DFT results

## O vacancy with 2 added H atoms near the amorphous Al2O3/amorphous InGaZn4O7 interface, d_int = 0.2 Å (in a-InGaZn4O7, from interface #2)
HISS results
remark: one site in one model; a lower structure may be missing; includes a wider rearrangement of the stack; not checked against measurements
energy required to remove 2 H as free atoms, with the charge staying at +2: 5.94 eV

## gas-phase electron-impact dissociative ionization Zn(NH2)2 + e⁻ → NH2⁺ + Zn(NH2) + 2e⁻
PBE0-D3(BJ)//ωB97X-D3(BJ) results
remark: not checked against measurements
thermodynamic threshold energy at 0 K: 14.59 eV